compound	case	method	remark	initial-state Zn 1s binding-energy shift (relative to its element's mean in the defect-free film) [eV]	initial-state Zn 1s binding-energy shift (relative to the same atom without the defect) [eV]
underdense amorphous InGaZnO4 of density 5.24 g/cm³	Zn atom (bonded to 4 O; 3.45 Å from the defect) at interstitial H (charge -1; as a hydroxyl; nearest metals Zn at 2.5 Å, Ga at 2.5 Å, In at 2.6 Å, In at 2.7 Å and Zn at 3.0 Å)	r²SCAN	not checked against measurements; a learned potential made the glass; metals trap two of the electrons, and in HSE06 such forms are almost never as stable as charge +1; includes a lasting rearrangement of the glass; without the cell's charged background, about 0.2 eV higher per unit of positive charge; with the core hole its sign may differ	0.19	0.50